ordered ZnSe0.25S0.75 [No. 215], Cl interstitial defect, chemically ordered alloy / DD-RSH-CAM / shortest Cl–Zn bond length, q = -1 2.34 Å